Si-H bond cleavage in SiH2(GeH3)-H (SiGe cluster model) by aqueous HF, 3 further explicit waters, etchant at 1 mol/L, associative path; PBE0-D3(BJ)/SMD//B3LYP-D4 (remark: this method missed its lab check); Gibbs energy of the reactant complex relative to the separated reactants (25 °C) 25.6 kJ/mol; Gibbs energy of the intermediate relative to the separated reactants (adduct, 25 °C) 74.3 kJ/mol; Gibbs energy of the second transition state relative to the separated reactants (Si-H breaks and H transfer, 25 °C) 76.7 kJ/mol; Gibbs energy of the product complex relative to the separated reactants (25 °C) -22.0 kJ/mol
wurtzite GaN co-doped with Zn (25% of cation sites) and Hf (25% of cation sites), stress-free, one quasi-random Ga24Zn12Hf12N48 cell, single domain; HSE06 (remark: the same calculation in r2SCAN+rVV10 missed its lab check); piezoelectric constant d33 20.6 pm/V; piezoelectric constant d31 -7.1 pm/V; piezoelectric constant d15 -3.1 pm/V; piezoelectric constant d33,f of a clamped film (along c) 12.35 pm/V
Ge(100)-2×1 saturated with one OH and one H per dimer (OH groups aligned on one side of the row), band of the Ge-H stretch of GeH bonded to three Ge (one mode per cell) at the reacting site after the step O-H* + MoO2Cl2 → O-MoO2Cl* + HCl, 1.3 nm² cell; r2SCAN+rVV10 (remark: the product may have lower forms); harmonic wavenumber 2096 cm-1; anharmonic wavenumber (Morse estimate) 2017 cm-1; harmonic wavenumber with D in place of H 1493 cm-1
a-SiO2 (4.1 OH/nm²), reaction [C7H17NO2Si]H* + Ru(EtCp)2 → [C7H17NO2Si]Ru(EtCp)* + EtCpH (Ru(EtCp)2 = bis(ethylcyclopentadienyl)ruthenium) at a full inhibitor layer of (3-aminopropyl)triethoxysilane (bound by APTES + H* → SiC7H18NO2* + C2H6O; 1.4 per nm²), 1.45 nm² cell, gas at 10 Pa; transition-state theory on optB88-vdW//r2SCAN+rVV10 (remark: not checked against measurements; an unconfirmed saddle; one patch of a glass that a learned potential made; the slab has a lower form; with estimated vibrations); log10 of the rate constant of the reaction from the adsorbed state in s⁻¹ (250 °C) -12.0
gas-phase reaction Si(CH3)2(N(CH3)2)2 + Si(OH)(OSiH3)3 → Si(OH)(CH3)2(N(CH3)2) + Si(OSiH3)3(N(CH3)2), second reactant: a molecular model of a lone silanol; surface modeled: silica; ωB97M-V//ωB97X-D3(BJ) (remark: not checked against measurements); reaction enthalpy at 298 K -4.9 kJ/mol; Gibbs energy of reaction at 100 °C and 1 bar -5.3 kJ/mol; Gibbs energy of reaction at 200 °C and 1 bar -5.8 kJ/mol; Gibbs energy of reaction at 300 °C and 1 bar -6.3 kJ/mol; Gibbs energy of reaction at 400 °C and 1 bar -7.0 kJ/mol
CN adsorbed on Ru(0001) precovered with 3.9 N per nm², 1.02 nm² cell; rev-vdW-DF2 (remark: the search may have missed a lower arrangement of the layer); net Bader charge on the adsorbate -0.64 e; work function change on adsorption 0.20 eV; highest harmonic wavenumber of the adsorbate 1709 cm-1
thermal ALD of Ni2Si on Ni-terminated δ-Ni2Si(100) (axes b < a < c) from Ni(CH2CHCH2)Cp, then SiH2I2, doses: 10 Pa for 2 s then 100 Pa for 10 s, with 5 s purges; a mean-field microkinetic model on optB88-vdW//rev-vdW-DF2 (worse than guessing on published processes) (remark: this model missed its lab check; growth from the precursor alone may be false; the precursor already loosens a ligand as it lands; the model has no sink for the precursor's carbon, so any that stays limits growth; some by-products' volatility is assumed; saturation is unsure, as dense layers rebuild the surface; self-limited growth, off the film's composition, with solid SiC favoured); net Ni growth per cycle (100 °C) 1.2 atoms/nm²; net Si growth per cycle (100 °C) 2.4 atoms/nm²
amorphous In-Ga-Zn-O (In:Ga:Zn = 4:1:1), In atom (bonded to 5 O; 3.65 Å from the defect) at interstitial H (charge +1; as a hydroxyl; nearest metals In at 2.7 Å, In at 2.7 Å, In at 2.8 Å, In at 3.0 Å and In at 3.1 Å); HSE06 on r2SCAN geometries (remark: such values missed their lab check, which had only other elements; a learned potential made the glass; the structure isn't a minimum in HSE06; includes a lasting rearrangement of the glass); quadrupole coupling C_Q of ¹¹⁵In 221 MHz
an isolated pair of neutral Al and Ge atoms, lowest electronic state found, classical scattering by the repulsive part of the potential, by centre-of-mass energy; scalar-relativistic CCSD(T) (remark: not checked against measurements); momentum-transfer cross section (at 100 eV) 3.10 Å²; momentum-transfer cross section (at 300 eV) 1.80 Å²; momentum-transfer cross section (at 1000 eV) 0.905 Å²; momentum-transfer cross section (at 3000 eV) 0.416 Å²
a-InGaZnO (In:Ga:Zn = 2:1:1) with one O atom replaced by N, at an O site originally bonded to Ga at 1.84 Å, Zn at 1.86 Å, In at 2.14 Å; HISS (remark: a learned potential made the glass; not checked against measurements, and a related check on crystals missed; one site in one model); reaction energy of filling the O vacancy (negative if favourable) (from ½N2, charge 0 when empty and -1 when filled, Fermi level at the conduction band minimum) -0.07 eV; reaction energy of filling the O vacancy (negative if favourable) (from ½N2, charge +2 when empty and -1 when filled, Fermi level at the conduction band minimum) -0.48 eV
methylated silica glass (SiCOH) with three Si atoms for every two methyl groups (simulation cell Si27C18O45H54), one Kr atom, at one cell's lowest site, centred 2.64 Å from the nearest atom of the undisturbed glass, closest contact Kr to H 2.87 Å; r2SCAN on r2SCAN+rVV10 geometries (remark: not checked against measurements; the glass is a bond-switching model); solution energy (from the free gas, negative if bound) 0.07 eV
CH3Br adsorbed on N-terminated ε-TaN(10-11); r2SCAN+rVV10//rev-vdW-DF2 (remark: the same calculation in rev-vdW-DF2 missed its lab check on binding energies); harmonic free energy of adsorption at 10 Pa (200 °C) -0.28 eV; harmonic free energy of adsorption at 10 Pa (300 °C) -0.06 eV; harmonic free energy of adsorption at 10 Pa (400 °C) 0.15 eV
N dangling bond (backed by three Ga) with added H near the interface of SiO2 on GaN(1-100), 0.9 Å into the GaN from interface 2; HSE06 (remark: one site in one model; a lower structure may be missing; not checked against measurements); binding energy (positive if bound) relative to interstitial H 5.7 Å into the GaN (Fermi level at the VBM of GaN) 2.09 eV; binding energy (positive if bound) relative to interstitial H 5.7 Å into the GaN (Fermi level at mid-gap of GaN) 3.55 eV; binding energy (positive if bound) relative to interstitial H 5.7 Å into the GaN (Fermi level at the CBM of GaN) 2.67 eV
gas-phase ion-pair formation e⁻ + NEtMe → CH3NCHCH3⁺ + H⁻ + e⁻, parent molecule: ethylmethylaminyl radical; PBE0-D3(BJ)//ωB97X-D3(BJ) (remark: not checked against measurements); thermochemical threshold energy at 0 K 9.26 eV
dissociation of adsorbed SiBr3CH3 into adsorbed SiBr3 and CH3 on Si-terminated C49 TiSi2(021) (lattice parameters a < c < b); optB88-vdW//rev-vdW-DF2 (remark: not checked against measurements); reaction energy (each species adsorbed separately) -0.71 eV
isolated neutral Mg–Zn atom pair, lowest electronic state found, relative to the separate atoms; scalar-relativistic CCSD(T) (remark: not checked against measurements); interaction energy (3 Å apart) 0.096 eV
an adlayer of CN on Ir(111), 1.03 nm² cell; r2SCAN+rVV10//rev-vdW-DF2; mean formation energy per adsorbate (9.7 per nm², against CH4(g), NH3(g) and H2(g)) 3.09 eV; mean formation energy per adsorbate (10.7 per nm², against CH4(g), NH3(g) and H2(g)) 3.19 eV; mean formation energy per adsorbate (11.6 per nm², against CH4(g), NH3(g) and H2(g)) 3.28 eV; mean formation energy per adsorbate (15.5 per nm², against CH4(g), NH3(g) and H2(g)) 3.73 eV
N on Te's site in free-standing monolayer GaTe; r2SCAN+rVV10; most stable charge with Fermi level in mid gap -1 e
pristine free-standing h-BN monolayer with one He atom on its surface; RPBE-D3(0) on r2SCAN+rVV10 geometries (remark: r2SCAN+rVV10 missed its lab check on the few such cases measured); adsorption energy (in its physisorption well, negative if bound) -0.026 eV
MoCl5 adsorbed on bare NiSi(010), in the setting Pnma, whose b is the shortest axis, coverage 0.89 per nm², reacted: split into MoCl4 (on Ni and Si) and Cl (on Si), 1 Mo-Cl bond opened; rev-vdW-DF2 (remark: not checked against measurements; the thin slab distorts; the surface is metastable, as it has a lower form; other products may be lower); reactive adsorption energy from the gas (negative if exothermic) -4.13 eV
p(2×2)-reconstructed clean Si(100) with buckled dimers, one impact of a neutral 15 eV Ar atom, incident along the normal, on a line that passes 1.79 Å from Si at the top and 0.84 Å from Si 1.4 Å below the top, slab at 0 K, at the moment of the greatest force on the projectile; r2SCAN molecular dynamics (remark: one trajectory, not a mean); force on the projectile 10.2 eV/Å; distance from the projectile to the nearest Si atom 1.97 Å; depth of the projectile (below the host's highest atom, negative above it) -0.03 Å; kinetic energy of the projectile 7.30 eV
3-layer stack of GaS in AbbA BccB CbbC stacking, sites lettered from the bottom, anions in capitals; LDA (remark: not checked against measurements; the LDA lacks long-range dispersion); interlayer binding energy (per interface) 8.47 meV/Å²
*Mo(CO)6 → *Mo(CO)5 + *CO on the Si-terminated (112) facet of tetragonal-phase MoSi2; RPBE//rev-vdW-DF2 (remark: the reactant is unbound in this method, so this means little); activation barrier from the adsorbed reactant 0.82 eV
substrate-free ZrO2 film 2 cation layers thick, cut parallel to the (111) plane of the monoclinic P21/c crystal, with 4 H2O taken up on each face per 49 Å² cell; HSE06 on r2SCAN+rVV10 geometries (remark: not checked against measurements); energy relative to the bulk monoclinic (P21/c) phase and free H2O at 0 K -60.0 meV per cation